Simulation summary

Calculations on Ag4CuInSn2 (space group #6) with PBEsol yield an average volume per atom of 19.6 Å3/atom.